DFT results

According to RPBE on rescaled r2SCAN geometries, a free-standing [001] NW (diameter 0.59 nm) of zirconium disilicide [Cmcm, no. 63] (modeled as a periodic Zr2Si4 cell of 6 atoms) has a density of states at the Fermi level of 0.573 states/(eV atom).